PBEsol run on N2 V1 W1 (P-3m1, no. 164) finished: mass density = 11.81 g cm⁻³, mean NN distance = 2.095 Å, a-axis lattice constant = 2.787 Å, c lattice constant = 5.495 Å, ⟨d_NN⟩ (W site, 6-fold coordination) = 2.159 Å
PBE+D3(BJ) run on Mo2 S8 V1 W1 (Pmm2, no. 25), ε_biax = +4.5% in the (001) plane finished: a-axis lattice constant = 3.291 Å, b lattice parameter = 12.40 Å, c lattice constant = 5.393 Å, mass density = 5.154 g cm⁻³, mean NN distance = 2.375 Å, shortest V nearest-neighbour distance = 2.345 Å
PET-OMat-S (machine-learned potential) run on Al5 Au1 Co2 Mn1 Pt1 (Pm, no. 6) (remark: without LO-TO splitting) finished: maximum zone-center phonon frequency (no LO-TO splitting) = 359 cm^-1
r²SCAN+rVV10 run on Ge2Au2Te5 (P-3m1) (remark: doubtful) finished: DOS within ~0.2 eV of E_F = 0.379 states/eV per atom
rSCAN run on CuBi (R-3m) finished: DOS within ~0.2 eV of E_F = 0.452 states/eV per atom, average v_F = 12.28 10⁵ m/s
PBEsol run on Cu1 O3 Sn1 (R-3, no. 148) finished: DOS within ~0.2 eV of E_F = 0.519 states/eV per atom, spin polarisation in the vicinity of the Fermi level = -99.91 %, maximum spin magnetic moment on a single atom = 0.622 μ_B
PBEsol run on NaCuMgTe2 (P-4m2) (remark: doubtful) finished: relative permittivity ε_r (electronic contribution, averaged over directions) = 7.336, orientationally averaged refractive index in the long-wavelength limit = 2.708
Stillinger-Weber (force field) run on Se3 Te1 W2, nanosheet, +1% in-plane biaxial strain finished: elastic strain energy = 2.783 meV per atom, average in-plane stress (tensile positive) = 1.348 N/m
PBEsol run on Ba2 Cl1 F2 I1 (P4mm, no. 99) finished: ε_s = 9.1
PET-OMat-S (machine-learned potential) run on As2 O1 Si2 (Cmc2_1, no. 36), (100) biaxial strain, ε_∥ = -2.25%, ε_⊥ = 0 finished: elastic strain energy = 3.396 meV per atom, direction-averaged in-plane stress σ_ip (positive for tension) = -1.294 GPa
PBEsol run on rock-salt ZrS (Fm-3m) (remark: doubtful) finished: DOS within ~0.2 eV of E_F = 0.676 states/eV per atom
PBEsol run on Mg1 O8 Zn7 (P3m1, no. 156) finished: volume = 11.9 Å3/atom